First-principles data

[RPBE at r2SCAN's lattice] alpha-quartz silica, C–Zr complex (C_Si–Zr_Si), charge 0, C1 symmetry (remark: the structure may be metastable in r2SCAN): mean distance from C to 3 O neighbours (for the defect's C) = 1.392 Å
[PBE0-D3(BJ) on r2SCAN+rVV10 geometries] amorphous SiOₓ with x = 1.5 (modelled as Si44O66), reaction Si-Si + H2O → Si-OH + H-Si of one molecule with one Si-Si bond, lowest found in a search over such bonds (remark: barely checked against measurements; the glass is a bond-switching model; probably about 0.2 eV too low, to judge by coupled cluster on molecules): transition-state energy (relative to the free gas and the empty glass) = 1.21 eV